{"compound": "CTa2Zn", "space_group": "P63/mmc, No. 194", "method": "phonons alone in r2SCAN, at 300 K", "electron MFP at room temperature from r²SCAN [nm]": 9.0}
{"compound": "Ge3InSr4", "space_group": "Pmm2, No. 25", "method": "phonons alone in r2SCAN, at 300 K", "electron MFP at room temperature from r²SCAN [nm]": 13.1}
{"compound": "N3SSc4", "space_group": "C2/m, No. 12", "method": "phonons alone in r2SCAN, at 300 K", "electron MFP at room temperature from r²SCAN [nm]": 10.6}
{"compound": "TlCu2S2", "space_group": "I4/mmm", "method": "phonons alone in r2SCAN, at 300 K", "electron MFP at room temperature from r²SCAN [nm]": 5.4}
{"compound": "β-zirconium monosilicide", "space_group": "Cmcm, No. 63", "method": "phonons alone in r2SCAN, at 300 K", "electron MFP at room temperature from r²SCAN [nm]": 18.6}
{"compound": "MgPd5Se", "space_group": "P4/mmm, No. 123", "method": "phonons alone in r2SCAN, at 300 K", "electron MFP at room temperature from r²SCAN [nm]": 10.4}
{"compound": "RhTe2 (rhodium ditelluride)", "space_group": "Pnma, No. 62", "method": "phonons alone in r2SCAN, at 300 K", "electron MFP at room temperature from r²SCAN [nm]": 7.8}
{"compound": "Rh2P", "space_group": "Fm-3m", "method": "phonons alone in r2SCAN, at 300 K", "electron MFP at room temperature from r²SCAN [nm]": 24.8}
{"compound": "Ag10CaP2", "space_group": "I4/mmm, No. 139", "method": "phonons alone in r2SCAN, at 300 K", "electron MFP at room temperature from r²SCAN [nm]": 17.3}
{"compound": "HfGe", "space_group": "Cmcm", "method": "phonons alone in r2SCAN, at 300 K", "electron MFP at room temperature from r²SCAN [nm]": 8.8}
{"compound": "CaH4Pd2Sr", "space_group": "P4mm, No. 99", "method": "phonons alone in r2SCAN, at 300 K", "electron MFP at room temperature from r²SCAN [nm]": 26.2}
{"compound": "LaCuAl3", "space_group": "I4mm", "method": "phonons alone in r2SCAN, at 300 K", "electron MFP at room temperature from r²SCAN [nm]": 15.6}
{"compound": "RhPdBe2", "space_group": "Cmmm", "method": "phonons alone in r2SCAN, at 300 K", "electron MFP at room temperature from r²SCAN [nm]": 25.5}
{"compound": "Nb3Re", "space_group": "Fm-3m, No. 225", "method": "phonons alone in r2SCAN, at 300 K", "electron MFP at room temperature from r²SCAN [nm]": 11.1}
{"compound": "Ca2IrH4", "space_group": "I4/mmm", "method": "phonons alone in r2SCAN, at 300 K", "electron MFP at room temperature from r²SCAN [nm]": 8.1}
{"compound": "CaGeHZn", "space_group": "P4/nmm, No. 129", "method": "phonons alone in r2SCAN, at 300 K", "electron MFP at room temperature from r²SCAN [nm]": 7.4}